## rhombohedral HgB2TiO6 (R-3)
HSE06 results
calculated smallest direct gap: 4.110 eV

## tetragonal LiOH (P4/nmm), -1% biaxial strain in the (001) plane
PBE+D3(BJ) results
ε_zz (z normal to the (001) plane): 1.064 %

## trigonal ordered PbZnS1.5Se0.5 (P3m1)
r2SCAN results
electron effective mass: 0.77 m₀

## Hf3S4Se2 (P-3m1), +1.5% biaxial strain in the (0001) plane, other dimensions held
PBE+D3(BJ) results
strain energy per atom: 4.664 meV per atom
average of the two in-plane principal stresses (tension taken as positive): 2.291 GPa

## trigonal MoNbN2 (P-3m1), P-3m1 order with 25% unlike pairs
r2SCAN results
electronic density of states near the Fermi level (within about 0.4 eV): 0.392 states/eV per atom

## orthorhombic SnTiS4 (Imma)
PBE results
atomic volume: 22.5 Å3/atom

## BiSbS3, freestanding sheet
PBE results
calculated band gap E_g: 0.84 eV

## tetragonal Fe2CdO4 (I41/amd)
r2SCAN results
remark: doubtful
electron effective mass: 1.90 m₀